a mean-field microkinetic model on RPBE//rev-vdW-DF2 (worse than guessing on published processes) gives the Ir(CH₂CHCH₂)(CO)₃/Si₂H₆ thermal ALD process for IrSi on Si-terminated IrSi(011) (b < a < c) (doses: 10 Pa for 2 s then 100 Pa for 10 s, with 5 s purges) (remark: this model missed its lab check; growth from the precursor alone may be false; the model has no sink for the precursor's carbon, so any that stays limits growth; unlimited, CVD-like growth from an endless supply of gas, with solid C favoured) a net GPC (Ir, 400 °C) of 350 atoms/nm² and a net GPC (Si, 400 °C) of 260 atoms/nm².
a mean-field microkinetic model on r2SCAN+rVV10//rev-vdW-DF2 (worse than guessing on published processes) gives the Ir(Me-amd)(CO)₂/HCHO process for thermal Ir ALD on Ir(111) (doses: 10 Pa for 2 s then 100 Pa for 10 s, with 5 s purges, Me-amd: N,N'-dimethylacetamidinate) (remark: this model missed its lab check; the model has no sink for the precursor's carbon, so any that stays limits growth; self-limited growth, with solid C favoured; growth that counts as self-limited may still rise with the dose) a net GPC (Ir, 300 °C) of 5.7 atoms/nm².